First-principles data

orthorhombic ordered K0.25Rb0.75LiTe (Amm2)
functional: PET-OMat-S+D3(BJ) (machine-learned potential)
ΔE vs. I4mm order: 0.030 meV/atom

tetragonal ordered Ba0.5Sr0.5Ca2PBi (P4mm), P4mm chemical order, 100% hetero-pairs
functional: SevenNet-0 (machine-learned potential)
ΔE vs. I4mm order: 3.532 meV/atom

TaV3Pd4 (Amm2)
functional: PET-OMAD-S (machine-learned potential)
remark: doubtful
ΔE vs. I4mm order: -17.09 meV/atom

orthorhombic CsRbMgI4 (Cmcm)
functional: B1WC
remark: doubtful: it includes the strain energy of another functional's geometry
ΔE vs. I4mm order: 0.352 meV/atom